Within HSE06, monoclinic Ti2Ge2Te7 [C2/m] is found to have a calculated Eg of 0.00 eV.